Simulation summary

[PBE] PtIn2 in Fm-3m, Au substituting for Pt, 1 in 8: DOS within ~0.4 eV of EF = 0.414 states/eV per atom
[LDA] ordered Sn0.375Si0.125Ge0.5 in P-43m, aluminum-on-tin substitution (Al_Sn), 1/12 substitution (remark: doubtful): DOS within ~0.4 eV of EF = 0.136 states/eV per atom
[SCAN] R8 Ge in R-3, neutral Ge vacancy (site 1 of 2), 32-atom cell: DOS within ~0.4 eV of EF = 0.229 states/eV per atom
[GFN1-xTB (tight binding)] NbMo3Se8 in P-6m2: DOS within ~0.4 eV of EF = 0.263 states/eV per atom